When ordered Hf₀.₂₅Ti₀.₇₅N (I4/mmm) is calculated with MS-B86bl, the DOS near E_F (about ±0.4 eV) is 0.420 states/eV per atom.